Simulation summary

crystal	space group	theory	lowest optical phonon at the zone centre (negative if imaginary) [cm⁻¹]
tetragonal WRu8	I4/mmm	DFT-HSE06	115.5